First-principles data

## aluminum antimonide [F-43m, cubic], copper interstitial defect
r2SCAN+rVV10 results
remark: this charge state isn't settled
Bader charge of the Cu atom (defect charge +1): -0.14 e

## rhombohedral bismuth telluride, copper interstitial defect
r2SCAN+rVV10 results
Bader charge of the Cu atom (defect charge +1): 0.21 e

## corundum-type gallium oxide, copper interstitial defect
r2SCAN results
Bader charge of the Cu atom (defect charge +3): 1.36 e
Bader charge of the Cu atom (defect charge +2): 1.12 e
Bader charge of the Cu atom (defect charge +1): 0.68 e

## CuI(110), top Cu atom (originally bonded to 3 I) carrying 1 CO, 1.52 nm² cell
r2SCAN+rVV10 results
Bader charge of the Cu atom: 0.52 e
total Bader charge of the ligands: -0.11 e
outward displacement of the Cu atom: 0.84 Å
length of the Cu atom's shortest bond to the surface: 2.63 Å
number of the Cu atom's remaining bonds to the surface: 3